According to HSE06 hybrid DFT, C_i near the a-Al2O3/a-InGaZn4O7 interface (in a-InGaZn4O7, 1.8 Å from interface 1, nearest neighbours 3 O (q = +4) and 1 O + 2 Zn (q = 0)) (remark: one site in one model; this method missed its lab check) has an isotropic C-13 hyperfine coupling of the atom with the most spin (charge state +1) of 12.9 MHz. At the rev-vdW-DF2 level, the band of the symmetric Si-H stretch of SiH2 bonded to Cl and Si (one mode per cell) at the reacting site after the step SiH2Cl2(g) → SiH2Cl* + Cl* (at two neighbouring top atoms (bare Si and bare Si)) on H/Si(111) (H-capped everywhere but the reacting site) (cell area 1.2 nm²) (remark: the product may have lower forms) shows a mean length of the stretching bonds of 1.496 Å. At the rev-vdW-DF2 level, the transition state for diffusion of N into the Si/Ti-terminated C54-TiSi2(131) surface (axes a < b < c, the most weakly bound atom of an adsorbed layer of 5.4 N atoms/nm² (4 per cell), with the others left on the surface, between its most stable site up to 2.15 Å deep and that 2.15 to 4.3 Å deep) shows a largest displacement of a host atom (in the cell, from all its N atoms together) of 0.94 Å and a strain energy of the host lattice (in the cell, from all its N atoms together) of 3.21 eV. At the r²SCAN with semicore states level, a Zn atom (bonded to 4 O at 1.93 to 2.16 Å) in amorphous ternary oxide containing gallium and zinc in a mole ratio of 1 to 5 (undefected host, quenched structure no. 3) (remark: such values missed their lab check; a learned potential made the glass) shows a quadrupole coupling C_Q of ⁶⁷Zn of 30.3 MHz.